Calculated properties

We ran r2SCAN on O-doped 4H-SiC (P6₃mc, 1.56% of C sites substituted, 7.6×10²⁰ cm⁻³) (periodic array of neutral dopants, site beside 4 Si (quasi-cubic), at the undoped r2SCAN lattice, site symmetry m) (remark: not checked against measurements; another form is close in energy, and other methods may prefer it) and found that its ⟨d_NN⟩ around O is 2.038 Å, its distance from O to its closest neighboring atom is 1.676 Å, its maximum nearest-neighbor (NN) distance d_max of O is 2.399 Å, its displacement of the O atom from its ideal lattice site is 0.71 Å, its ⟨d_NN⟩ of the replaced atom in the pure host is 1.887 Å and its average linear lattice strain if the cell were allowed to relax is 0.071 %.